Computed values

At the PBEsol+DMFT level, Sc4Rh3Cu [P4/mmm] shows a largest long-lived d-shell local moment in the paramagnetic state of 0.053 μB and a maximum equal-time d-shell moment of 1.172 μB. According to PBE0-1/3, Mo substituting for Sn in rock-salt SnSe [Fm-3m] (1 in 16) has a total spin moment m$_{s}$ of the cell of 4 μB and a largest local spin magnetic moment μ$_{spin}$ of 2.523 μB. According to PBEsol+D3(BJ), Be$_{4}$Cu$_{8}$PS$_{15}$Sn$_{4}$ [Cm] has a theoretical highest occupied to lowest unoccupied eigenvalue gap of 0.000 eV. According to PBEsol, MgPt$_{2}$Si$_{2}$Y(11$\bar{2}$0) [P$\bar{3}$m1] (8.4 Å thick layer) has a γ$_{surf}$ of 1.55 J m⁻².